Computed values

We ran B2GP-PLYP-D3(BJ)//ωB97X-D3(BJ) on the gas-phase dissociative ionization e⁻ + GaEt → Ga⁺ + C2H5 + 2 e⁻ (remark: not checked against measurements) and found that its thermodynamic threshold (T = 0 K) is 8.35 eV.
We ran PBE0-D3(BJ)//ωB97X-D3(BJ) on the gas-phase dissociative ionization e⁻ + AlMe(Me-amd) → Al(Me-amd)⁺ + CH3 + 2 e⁻ (Me-amd: N,N'-dimethylacetamidinato) (remark: not checked against measurements) and found that its thermodynamic threshold (T = 0 K) is 8.58 eV.
When Br⁺ fragment ion production via e⁻ + SiHCl2Br → SiHCl2 + Br⁺ + 2e⁻ in the gas phase is calculated with r²SCAN-D4//ωB97X-D3(BJ) (remark: not checked against measurements), the thermodynamic threshold (T = 0 K) is 15.70 eV.
When the gas-phase ion-pair formation e⁻ + AlH2(nBu) → AlH(nBu)⁺ + H⁻ + e⁻ is calculated with PBE0-D3(BJ)//ωB97X-D3(BJ) (remark: not checked against measurements), the thermodynamic threshold (T = 0 K) is 8.81 eV.
We ran r²SCAN-D4//ωB97X-D3(BJ) on electron-impact dissociative attachment of InFCl2 gas forming InCl2 and F⁻ (remark: not checked against measurements) and found that its thermodynamic threshold (T = 0 K) is 1.12 eV.
We ran CCSD(T)//ωB97X-D3(BJ) on Br⁺ fragment ion production via e⁻ + TiCl2Br2 → TiCl2Br + Br⁺ + 2e⁻ in the gas phase (remark: not checked against measurements; some of this molecule's thresholds have a large triples correction) and found that its thermodynamic threshold (T = 0 K) is 14.98 eV.
We ran PBE0-D3(BJ)//ωB97X-D3(BJ) on the gas-phase ion-pair formation e⁻ + SiHMe(OEt) → SiH(OEt)⁺ + CH3⁻ + e⁻ (remark: not checked against measurements) and found that its thermodynamic threshold (T = 0 K) is 10.61 eV.
We ran PBE0-D3(BJ)//ωB97X-D3(BJ) on the gas-phase ion-pair formation e⁻ + FeCpEt(CO) → FeCpEt⁻ + CO⁺ + e⁻ (remark: not checked against measurements; the double hybrid and the other functionals disagree; a ground state's spin is unsure) and found that its thermodynamic threshold (T = 0 K) is 14.20 eV.
When electron-impact dissociative attachment of O2CH gas forming CO2 and H⁻ (parent molecule: the neutral radical of the formato ligand) is calculated with B2GP-PLYP-D3(BJ)//ωB97X-D3(BJ) (remark: not checked against measurements), the thermodynamic threshold (T = 0 K) is -1.28 eV.
When the gas-phase dissociative ionization e⁻ + Ir(MeCp)(CO)2 → Ir(MeCp)(CO) + CO⁺ + 2 e⁻ is calculated with PBE0-D3(BJ)//ωB97X-D3(BJ) (remark: not checked against measurements; a ground state's spin is unsure), the thermodynamic threshold (T = 0 K) is 17.05 eV.
We ran CCSD(T)//ωB97X-D3(BJ) on the InBr2⁻ + F dissociation channel of electron attachment to an isolated InFBr2 molecule (remark: not checked against measurements) and found that its thermodynamic threshold (T = 0 K) is 1.15 eV.
We ran r²SCAN-D4//ωB97X-D3(BJ) on the gas-phase dissociative electron attachment e⁻ + GeHI → GeH⁻ + I (remark: not checked against measurements) and found that its thermodynamic threshold (T = 0 K) is 1.53 eV.